{"formula": "In2GaSe3", "sg": "#8", "xc": "PBE+D3", "hole mass (harmonic mean over directions) [m_e]": 0.135}
{"formula": "InGaSe2", "sg": "R3m", "xc": "MS2", "hole mass (harmonic mean over directions) [m_e]": 0.208}
{"formula": "Sc2Ge2Se2S3", "sg": "P3m1", "xc": "SCAN", "hole mass (harmonic mean over directions) [m_e]": 0.473}
{"formula": "Li7AgAuN3", "sg": "#160", "xc": "DFT (r2SCAN)", "hole mass (harmonic mean over directions) [m_e]": 1.546}